Task: estimate the GGA-PBE result for SnSi5Ge6 [C2, no. 5] (+3% [010] uniaxial strain, lateral dimensions fixed).
Answer: theoretical VBM–CBM gap 0.28 eV

Q: What does r²SCAN give for ZrNbSi2 [Immm, no. 71]?
A: The E_f is -0.45 eV atom⁻¹.

Task: estimate the GFN1-xTB (tight binding) result for zinc-blende carborundum (+1% uniaxial strain parallel to [110]).
Answer: average electron effective mass 0.43 m₀
Measurements on unstrained SiC (zincblende, F-43m) find an electron mass of 0.31 m_e.

Q: What does PBE+D3(BJ) give for ZnO [P42/mnm]?
A: The E_f is -1.41 eV atom⁻¹.
As measured, ZnO (wurtzite, P63mc) has a formation enthalpy of -350.5 kJ/mol (298.15 K).

Task: estimate the r²SCAN result for MgCoGe2O6 [C2/c, no. 15].
Answer: net magnetic moment μ 0.30 μ_B/atom

Task: estimate the GGA-PBE result for ordered W0.5Mo0.5Se3 [Cmmm, no. 65].
Answer: E_f 0.12 eV atom⁻¹

Q: What does r²SCAN give for Cu2ZnO4 [I41/amd, no. 141]?
A: The theoretical VBM–CBM gap is 0.58 eV.

Task: estimate the r²SCAN result for ordered Cd0.5Zn0.5S0.75Se0.25 [P3m1, no. 156].
Answer: V/N 23.2 Å3/atom